First-principles data

At the HSE06 ΔSCF level, an In atom (bonded to 6 O at 2.13 to 2.31 Å; bonded to the added O; 0.7 Å into the amorphous InGaZn4O7 from the interface) at interstitial O (charge 0; 1.4 Å into the amorphous Al2O3 from the interface) in a stack of amorphous InGaZn$_4$O$_7$ with an amorphous Al$_2$O$_3$ overlayer (remark: atoms' shifts narrowly missed their lab check; one small model of the interface; includes a wider rearrangement of the stack; atoms move off their sites) shows a ΔBE(In 3d) vs. the interior mean of defect-free amorphous InGaZn$_4$O$_7$ of 0.38 eV. According to LAK ΔSCF on r2SCAN geometries, an In atom (with a share of the trapped electrons; neighbours O at 2.08, 2.11, 2.14 and 2.30 Å; nearest metal In at 2.86 Å; 1.54 Å from the defect) at an O vacancy (charge 0; the missing O was bonded to 4 In; nearest metals In at 1.5 Å, In at 1.9 Å, In at 2.4 Å, In at 2.6 Å and In at 3.7 Å) in amorphous In-Ga-Zn-O (In:Ga:Zn = 10:1:1) (remark: not checked against measurements; a learned potential made the glass; includes a lasting rearrangement of the glass) has a ΔE$_B$(In 3d) with respect to the pristine-film In average of -0.34 eV. According to r2SCAN ΔSCF, an In atom (neighbours O at 2.09, 2.12, 2.18 and 2.18 Å; H at 1.81 Å; nearest metal Zn at 2.87 Å; 1.81 Å from the defect) at interstitial H (charge -1; as H on metal; nearest metals In at 1.8 Å, Zn at 1.9 Å, Ga at 2.7 Å, Zn at 2.8 Å and In at 3.6 Å) in amorphous In-Ga-Zn oxide (In:Ga:Zn = 2:1:2) (remark: not checked against measurements; a learned potential made the glass; usually not the lowest form at this charge; includes a lasting rearrangement of the glass; without the cell's charged background, about 0.2 eV higher per unit of positive charge) has a ΔE$_B$(In 3d) with respect to the pristine-film In average of 0.09 eV. At the LAK ΔSCF on r2SCAN geometries level, an In atom (with a share of the trapped electrons; neighbours O at 2.15, 2.19, 2.22 and 2.33 Å; nearest metal Ga at 2.68 Å; 4.92 Å from the defect) at an O vacancy holding one H (charge -1; as H on metal; the missing O was bonded to 1 In, 2 Ga and 1 Zn; nearest metals Zn at 1.9 Å, Ga at 1.9 Å, In at 2.5 Å, Ga at 2.9 Å and Ga at 3.1 Å) in amorphous form of InGaZnO$_4$ (remark: not checked against measurements; a learned potential made the glass; it may ionize in a larger cell; metals trap two of the electrons, and in HSE06 such forms are almost never as stable as charge +1; includes a lasting rearrangement of the glass; without the cell's charged background, about 0.2 eV higher per unit of positive charge) shows a ΔE$_B$(In 3d) with respect to the pristine-film In average of -0.47 eV. According to LAK ΔSCF on r2SCAN geometries, an In atom (neighbours O at 2.10, 2.20, 2.23, 2.24 and 2.25 Å; H at 1.96 Å; nearest metal Zn at 3.08 Å; 1.96 Å from the defect) at an O vacancy with one H 4.4 Å away (charge -1; as H on metal; the missing O was bonded to 3 In; the metals nearest to the vacant site are In at 1.5 Å, In at 2.2 Å, Ga at 2.5 Å, In at 2.7 Å and In at 3.5 Å) in amorphous In-Ga-Zn oxide (In:Ga:Zn = 3:1:2) (remark: not checked against measurements; a learned potential made the glass; it may ionize in a larger cell; metals trap two of the electrons, and in HSE06 such forms are almost never as stable as charge +1; includes a lasting rearrangement of the glass; without the cell's charged background, about 0.2 eV higher per unit of positive charge) has a ΔE$_B$(In 3d) with respect to the pristine-film In average of -0.07 eV. According to HSE06 ΔSCF on r2SCAN geometries, an In atom (neighbours O at 2.10, 2.10, 2.22, 2.34 and 2.43 Å; H at 1.82 Å; nearest metal In at 3.23 Å; 1.82 Å from the defect) at interstitial H (charge -1; as H on metal; nearest metals In at 1.8 Å, In at 1.9 Å, Ga at 2.8 Å, In at 3.1 Å and In at 3.4 Å) in amorphous In-Ga-O with In:Ga = 3:1 (remark: not checked against measurements; a learned potential made the glass; usually not the lowest form at this charge; without the cell's charged background, about 0.2 eV higher per unit of positive charge) has a ΔE$_B$(In 3d) with respect to the pristine-film In average of -0.12 eV. According to r2SCAN ΔSCF, an In atom (with a share of the trapped electrons; neighbours O at 2.09, 2.19, 2.27 and 2.56 Å; nearest metal In at 3.20 Å; 1.71 Å from the defect) at an O vacancy with one H 3.4 Å away (charge -1; as H on metal; the missing O was bonded to 3 In and 1 Zn; the metals nearest to the vacant site are In at 1.7 Å, In at 2.0 Å, In at 2.4 Å, In at 2.5 Å and Zn at 3.7 Å) in amorphous In-Zn-O with In:Zn = 5:1 (remark: not checked against measurements; a learned potential made the glass; the structure isn't a minimum in HSE06; it may ionize in a larger cell; metals trap two of the electrons, and in HSE06 such forms are almost never as stable as charge +1; without the cell's charged background, about 0.2 eV higher per unit of positive charge) has a ΔE$_B$(In 3d) with respect to the pristine-film In average of -0.37 eV. According to LAK ΔSCF on r2SCAN geometries, an In atom (with a share of the trapped electrons; neighbours O at 2.17, 2.28, 2.29 and 2.44 Å; H at 2.02 Å; nearest metal In at 2.80 Å; 2.02 Å from the defect) at an O vacancy with one H 3.6 Å away (charge -1; as H on metal; the missing O was bonded to 2 In and 2 Zn; the metals nearest to the vacant site are In at 1.8 Å, In at 2.1 Å, Zn at 2.3 Å, Zn at 2.4 Å and In at 3.5 Å) in amorphous In-Ga-Zn-O (In:Ga:Zn = 1:1:4) (remark: not checked against measurements; a learned potential made the glass; it may ionize in a larger cell; metals trap two of the electrons, and in HSE06 such forms are almost never as stable as charge +1; without the cell's charged background, about 0.2 eV higher per unit of positive charge) has a ΔE$_B$(In 3d) with respect to the pristine-film In average of -0.68 eV. At the r2SCAN ΔSCF level, beryllium replacing indium complexed with oxygen replacing phosphorus (BeIn–OP) in zinc-blende InP [No. 216] (charge 0, atom: In with 1 O at 2.18 Å and 3 P at 2.56 to 2.58 Å, 2.2 Å from the defect) (remark: such values missed their lab check, which had only other elements; one k-point can split like atoms by about 0.3 eV) shows an In 3d core-level shift relative to the perfect crystal of 0.24 eV, an initial-state term of ΔE$_B$(In 3d) (defective minus perfect crystal) of 0.09 eV and a ΔE$_B$(In 3d) due to final-state effects (vs. the pristine host) of 0.15 eV. At the r2SCAN ΔSCF level, an In atom (with a share of the trapped electrons; neighbours O at 2.10, 2.15, 2.22 and 2.37 Å; nearest metal Zn at 2.77 Å; 1.71 Å from the defect) at an O vacancy (charge 0; the missing O was bonded to 2 In, 1 Ga and 1 Zn; nearest metals In at 1.7 Å, Zn at 1.9 Å, Ga at 2.1 Å, In at 2.7 Å and Zn at 3.7 Å) in amorphous In-Ga-Zn-O (In:Ga:Zn = 2:1:3) (remark: not checked against measurements; a learned potential made the glass) shows a ΔE$_B$(In 3d) with respect to the pristine-film In average of -0.41 eV. According to r2SCAN ΔSCF, an In atom (with a share of the trapped electrons; neighbours O at 2.12, 2.13, 2.15 and 2.36 Å; nearest metal In at 2.90 Å; 1.72 Å from the defect) at an O vacancy holding one H (charge -1; as H on metal; the missing O was bonded to 4 In; nearest metals In at 1.7 Å, In at 1.8 Å, In at 2.2 Å, In at 2.4 Å and Zn at 3.2 Å) in amorphous In-Ga-Zn-O (In:Ga:Zn = 5:1:3) (remark: not checked against measurements; a learned potential made the glass; it may ionize in a larger cell; metals trap two of the electrons, and in HSE06 such forms are almost never as stable as charge +1; without the cell's charged background, about 0.2 eV higher per unit of positive charge) has a ΔE$_B$(In 3d) with respect to the pristine-film In average of -0.36 eV. At the PBEsol ΔSCF on HSE06 geometries level, an In atom (bonded to 1 O at 2.07 Å and 2 P at 2.46 to 2.55 Å; 0.0 Å from the defect's centre; 0.9 Å into the InP from the interface) at an In dangling bond (backed by two P and one O) (charge +1; 0.9 Å into the InP from the interface) in a stack of Al$_2$O$_3$-covered, indium-terminated InP(001) (remark: atoms' shifts narrowly missed their lab check; one small model of the interface; includes a wider rearrangement of the stack) shows a ΔE$_B$(In 3d) with respect to the mean E$_B$ inside the InP without the defect of 0.82 eV, an initial-state contribution to the In 3d core-level shift relative to the mean line position inside defect-free InP of 0.66 eV and a final-state shift ΔE$_{fin}$(In 3d) relative to the defect-free InP interior mean of 0.16 eV. At the PBEsol ΔSCF on r2SCAN geometries level, indium replacing gallium complexed with the beryllium interstitial ($\mathrm{In_{Ga}}$–$\mathrm{Be_{i}}$) in wurtzite GaN (charge +2, atom: In with 4 N at 2.09 to 2.21 Å, part of the defect) (remark: such values missed their lab check, which had only other elements) shows an In 3d BE shift referenced to the indium-on-gallium defect with charge 0 of 0.99 eV. According to PBEsol ΔSCF on HSE06 geometries, an In atom (bonded to 4 O at 2.07 to 2.25 Å; 2.3 Å from the defect's centre; 5.9 Å into the amorphous InGaZnO4 from the other interface) at an O vacancy (charge +2; 6.4 Å into the amorphous InGaZnO4 from the interface) in a stack of amorphous InGaZnO$_4$ with an amorphous Al$_2$O$_3$ overlayer (remark: atoms' shifts narrowly missed their lab check; one small model of the interface; includes a wider rearrangement of the stack; atoms move off their sites; the defect has rebonded away from its first site) has a ΔBE(In 3d) vs. the interior mean of defect-free amorphous InGaZnO$_4$ of 0.74 eV, an In 3d initial-state shift with respect to the average binding energy in the interior of the amorphous InGaZnO$_4$ without the defect of 0.84 eV and a final-state relaxation component of the indium 3d photoemission shift from the average line inside the amorphous InGaZnO$_4$ before the defect is introduced of -0.10 eV. According to r2SCAN ΔSCF, an In atom (with a share of the trapped electrons; neighbours O at 2.09, 2.20 and 2.21 Å; nearest metal In at 2.80 Å; 2.71 Å from the defect) at interstitial H (charge -1; as a hydroxyl; nearest metals Ga at 2.3 Å, Ga at 2.6 Å, In at 2.7 Å, Ga at 2.8 Å and Ga at 3.1 Å) in amorphous In-Ga-O with In:Ga = 1:5 (remark: not checked against measurements; a learned potential made the glass; metals trap two of the electrons, and in HSE06 such forms are almost never as stable as charge +1; without the cell's charged background, about 0.2 eV higher per unit of positive charge) has a ΔE$_B$(In 3d) with respect to the pristine-film In average of -0.59 eV. At the HSE06 ΔSCF on r2SCAN geometries level, an In atom (neighbours O at 2.08, 2.13, 2.15, 2.25, 2.25 and 2.35 Å; nearest metal Zn at 2.99 Å) in amorphous In-Ga-Zn-O (In:Ga:Zn = 5:1:6) (defect-free, quenched sample 7) (remark: not checked against measurements; a learned potential made the glass) shows a ΔE$_B$(In 3d) with respect to the pristine-film In average of -0.04 eV.